RhAsTe (Pca21) by r²SCAN+rVV10 => formation enthalpy -0.57 eV/atom
LiNiFeF5 (C2/c) by r²SCAN+U => formation enthalpy -2.52 eV/atom
YIr2PtGa2 (Cmmm) by DFT (r2SCAN) => formation enthalpy -0.81 eV/atom
RbNaSe (Pnma) by r²SCAN+rVV10 => formation enthalpy -1.30 eV/atom
Mg3SbAs (I212121) by r²SCAN+rVV10 => formation enthalpy -0.60 eV/atom
Fe2O(BO3) (Pnma) by DFT (r2SCAN) => formation enthalpy -1.93 eV/atom
nickel pyrophosphate (P-31m) by r²SCAN+rVV10 => formation enthalpy -2.00 eV/atom
LuAuBi (P63/mmc) by DFT (r2SCAN) => formation enthalpy -0.64 eV/atom
RbAuBi (Imma) by r²SCAN+rVV10 => formation enthalpy -0.35 eV/atom
Li3Fe5O9 (P21) by DFT (r2SCAN) => formation enthalpy -1.82 eV/atom
TlS (P-62m) by r²SCAN+rVV10 => formation enthalpy -0.27 eV/atom [experiment: TlS (I4/mcm): formation enthalpy = -52.72 kJ/mol (298 K)]
La3Pt2Sn3 (Cmcm) by DFT (r2SCAN) => formation enthalpy -0.92 eV/atom